tetragonal Sr2CaPN (P4/mmm, tetragonal) by HSE06+SOC -> undoped Seebeck coefficient (600 K) -252 μV/K, undoped Seebeck coefficient (900 K) -154 μV/K
hexagonal YZnGe (P63/mmc, hexagonal) by r2SCAN+SOC (remark: The undoped crystal's own electrons and holes change the coefficient by 10 μV/K or more up to 10²¹ per cm³ at 300 K, up to 10²¹ at 600 K and up to 10²¹ at 900 K, and the second set's often at heavier doping and lower temperature too. Those values, of which some even have their sign reversed, hang on the overlap, and on giving electrons and holes the same relaxation time. r2SCAN can close a real gap. HSE06 gives these bands no gap) -> undoped Seebeck coefficient (300 K) -8 μV/K
monoclinic Sr2CdUO6 (P21/c, monoclinic) by r2SCAN+SOC -> undoped Seebeck coefficient (900 K) 1131 μV/K
CaCuScSe3 (P21/m) by HSE06+SOC -> undoped Seebeck coefficient (best conducting, 900 K) 7 μV/K
tetragonal LaCuOTe (P4/nmm, tetragonal) by HSE06+SOC -> undoped Seebeck coefficient (a, 900 K) 153 μV/K, undoped Seebeck coefficient (c, 900 K) -1035 μV/K
tetragonal Ba2Ca2BiPO (I4mm, tetragonal) by r2SCAN+SOC (remark: The undoped crystal's own electrons and holes change the coefficient by 10 μV/K or more up to 10¹⁸ per cm³ at 300 K, up to 10¹⁹ at 600 K and up to 10¹⁹ at 900 K, and the second set's often at heavier doping and lower temperature too. Those values hang on the gap, and on giving electrons and holes the same relaxation time. r2SCAN usually makes a gap too narrow. HSE06 gives these bands a gap of 0.37 eV) -> undoped Seebeck coefficient (a, 300 K) -9 μV/K
FeTiTe (F-43m) by HSE06+SOC -> undoped Seebeck coefficient (900 K) 474 μV/K
orthorhombic CaPbO3 (Pnma, orthorhombic) by r2SCAN+SOC (remark: The undoped crystal's own electrons and holes change the coefficient by 10 μV/K or more up to 10¹⁸ per cm³ at 900 K, and the second set's often at heavier doping and lower temperature too. Those values hang on the gap, and on giving electrons and holes the same relaxation time. r2SCAN usually makes a gap too narrow. HSE06 gives these bands a gap of 1.70 eV) -> undoped Seebeck coefficient (600 K) -558 μV/K
orthorhombic ScSbTe3 (Pnma, orthorhombic) by r2SCAN+SOC (remark: The undoped crystal's own electrons and holes change the coefficient by 10 μV/K or more up to 10¹⁸ per cm³ at 600 K and up to 10¹⁹ at 900 K, and the second set's often at heavier doping and lower temperature too. Those values hang on the gap, and on giving electrons and holes the same relaxation time. r2SCAN usually makes a gap too narrow. HSE06 gives these bands a gap of 0.95 eV) -> undoped Seebeck coefficient (a, 300 K) 537 μV/K, undoped Seebeck coefficient (b, 300 K) -250 μV/K
tetragonal BaMg2Pb2 (P4/nmm, tetragonal) by HSE06+SOC -> undoped Seebeck coefficient (300 K) -18 μV/K
monoclinic Ge4SiS6 (Cc, monoclinic) by HSE06+SOC -> undoped Seebeck coefficient (best conducting, 900 K) -833 μV/K, undoped Seebeck coefficient (second, 900 K) -243 μV/K, undoped Seebeck coefficient (third, 900 K) 222 μV/K
Ca3P2 (C2/m) by r2SCAN+SOC -> undoped Seebeck coefficient (best conducting, 900 K) -874 μV/K, undoped Seebeck coefficient (second, 900 K) 131 μV/K, undoped Seebeck coefficient (third, 900 K) -547 μV/K
rhombohedral ordered Hg0.2Cd0.8S (R3m, rhombohedral) by HSE06+SOC -> undoped Seebeck coefficient (900 K) -627 μV/K
monoclinic AgV3O8 (P21/m, monoclinic) by HSE06+SOC -> undoped Seebeck coefficient (900 K) -821 μV/K
orthorhombic perovskite BaHfS3 by HSE06+SOC -> undoped Seebeck coefficient (a, 900 K) -776 μV/K, undoped Seebeck coefficient (b, 900 K) -836 μV/K, undoped Seebeck coefficient (c, 900 K) -769 μV/K
NbSeCl3 (P2/c) by HSE06+SOC -> undoped Seebeck coefficient (best conducting, 900 K) -342 μV/K
orthorhombic BiSbS3 (Pnma, orthorhombic) by r2SCAN+SOC (remark: The undoped crystal's own electrons and holes change the coefficient by 10 μV/K or more up to 10¹⁸ per cm³ at 900 K, and the second set's often at heavier doping and lower temperature too. Those values hang on the gap, and on giving electrons and holes the same relaxation time. r2SCAN usually makes a gap too narrow. HSE06 gives these bands a gap of 1.39 eV) -> undoped Seebeck coefficient (c, 900 K) 59 μV/K
orthorhombic Cd4OS3 (Pmn21, orthorhombic) by HSE06+SOC -> undoped Seebeck coefficient (a, 900 K) -712 μV/K, undoped Seebeck coefficient (b, 900 K) -826 μV/K, undoped Seebeck coefficient (c, 900 K) -849 μV/K
rhombohedral GeSb2Se4 (R-3m, rhombohedral) by HSE06+SOC -> undoped Seebeck coefficient (600 K) -4 μV/K, undoped Seebeck coefficient (900 K) 18 μV/K
trigonal WSeS (P-3m1, trigonal) by r2SCAN+SOC (remark: The undoped crystal's own electrons and holes change the coefficient by 10 μV/K or more up to 10¹⁸ per cm³ at 600 K and up to 10¹⁹ at 900 K, and the second set's often at heavier doping and lower temperature too. Those values hang on the gap, and on giving electrons and holes the same relaxation time. r2SCAN usually makes a gap too narrow. HSE06 gives these bands a gap of 0.96 eV) -> undoped Seebeck coefficient (c, 600 K) 827 μV/K, undoped Seebeck coefficient (c, 900 K) 530 μV/K
TeSe2O6 (P21/c) by r2SCAN+SOC -> undoped Seebeck coefficient (900 K) 209 μV/K
Sr3BiAs (Pmmn) by HSE06+SOC -> undoped Seebeck coefficient (b, 600 K) -35 μV/K, undoped Seebeck coefficient (b, 900 K) 10 μV/K
orthorhombic Ce(SO4)2·4H2O (Fddd, orthorhombic) by r2SCAN+SOC (remark: The undoped crystal's own electrons and holes change the coefficient by 10 μV/K or more up to 10¹⁸ per cm³ at 900 K, and the second set's often at heavier doping and lower temperature too. Those values hang on the gap, and on giving electrons and holes the same relaxation time. r2SCAN usually makes a gap too narrow. HSE06 gives these bands a gap of 2.56 eV; The holes are so heavy that they may hop rather than move in bands, which the calculation assumes) -> undoped Seebeck coefficient (600 K) 1129 μV/K
triclinic Ge7Si25 (P1, triclinic) by r2SCAN+SOC (remark: The undoped crystal's own electrons and holes change the coefficient by 10 μV/K or more up to 10¹⁹ per cm³ at 900 K, and the second set's often at heavier doping and lower temperature too. Those values hang on the gap, and on giving electrons and holes the same relaxation time. r2SCAN usually makes a gap too narrow. HSE06 gives these bands a gap of 1.04 eV) -> undoped Seebeck coefficient (600 K) -33 μV/K, undoped Seebeck coefficient (900 K) -2 μV/K
CaAu2SnS4 (I222) by HSE06+SOC -> undoped Seebeck coefficient (b, 900 K) -121 μV/K
Mg2Ga2S5 (P-3m1) by r2SCAN+SOC -> undoped Seebeck coefficient (a, 900 K) -765 μV/K, undoped Seebeck coefficient (c, 900 K) -1034 μV/K
YAsTe (Pnma) by HSE06+SOC -> undoped Seebeck coefficient (300 K) -6 μV/K
monoclinic Sr2AlSiP (P21/m, monoclinic) by HSE06+SOC -> undoped Seebeck coefficient (third, 900 K) -47 μV/K
hexagonal Ca2CuZn2P3 (P63/mmc, hexagonal) by r2SCAN+SOC (remark: The undoped crystal's own electrons and holes change the coefficient by 10 μV/K or more up to 10¹⁹ per cm³ at 600 K and up to 10¹⁹ at 900 K, and the second set's often at heavier doping and lower temperature too. Those values hang on the gap, and on giving electrons and holes the same relaxation time. r2SCAN usually makes a gap too narrow. HSE06 gives these bands a gap of 0.88 eV) -> undoped Seebeck coefficient (c, 300 K) -737 μV/K, undoped Seebeck coefficient (c, 600 K) -505 μV/K
hexagonal Hf2TlC (P63/mmc, hexagonal) by HSE06+SOC -> undoped Seebeck coefficient (600 K) 5 μV/K, undoped Seebeck coefficient (900 K) 8 μV/K
hexagonal LaSeF (P63/mmc, hexagonal) by r2SCAN+SOC -> undoped Seebeck coefficient (a, 900 K) -356 μV/K, undoped Seebeck coefficient (c, 900 K) -439 μV/K
trigonal ordered Mg0.2Zn0.8Te (P3m1, trigonal) by HSE06+SOC -> undoped Seebeck coefficient (900 K) -769 μV/K